First-principles data

## LaScHfO5 (space group C2/c)
DFT-PBE results
magnetic moment: 0.00 μB/atom